Calculations on BaIr2As2(100) surface in I4/mmm (4.0 Å slab) with DFT-LDA yield an E_vac − E_F of 4.57 eV.

With DFT (PBEsol), we obtain for the (101) surface of gamma-ZrH in P42/mmc (10.8 Å film) an E_vac − E_F of 3.97 eV.